1. SrTl (Pm-3m), r2SCAN-relaxed structure: PBEsol + Boltzmann transport with a constant mean free path (remark: the same calculation in r2SCAN missed its lab check) ordinary low-field Hall coefficient RH at 295 K (negative for electrons) -0.486 ×10⁻¹⁰ m³/C
2. PdSb2 (Pa-3), r2SCAN-relaxed structure: r2SCAN+SOC + Boltzmann transport with a constant relaxation time (remark: the same calculation in r2SCAN missed its lab check on Hall coefficients for a constant mean free path) ordinary low-field Hall coefficient RH at 295 K (negative for electrons) 2.18 ×10⁻¹⁰ m³/C